DFT results

When VCoAl5 (P4/mmm, no. 123) is calculated with r2SCAN meta-GGA, the logarithmic derivative of the magnetic moment with respect to volume is 2.25 and the bulk modulus (K) is 117 GPa. We ran r2SCAN meta-GGA on Sr3Bi9Ta7SiO36 (P1, no. 1) and found that its Bi 6s orbital occupancy per atom is 1.8, its centre of gravity of the occupied Bi 6s states with respect to the top of the valence band is -8.11 eV, its Bi 6p orbital occupancy per atom is 1.3, its centre of gravity of the occupied Bi 6p states with respect to the top of the valence band is -3.42 eV, its Ta 5d orbital occupancy per atom is 2.4 and its centre of gravity of the occupied Ta 5d states with respect to the top of the valence band is -4.02 eV. When SrPdAu4 (F-43m, no. 216) is calculated with r2SCAN meta-GGA, the real relative permittivity (n² − k²) at 633 nm is -10 and the imaginary permittivity ε″ at 633 nm is 13. When TaSeS (R3m, no. 160) is calculated with r²SCAN+rVV10, the visible transmittance T_vis at a film thickness of 10 nm is 57 %, the width of the photon-energy range with hyperbolic dispersion is 0.44 eV and the average imaginary part of the interband relative permittivity (800–2500 nm) is 1.6.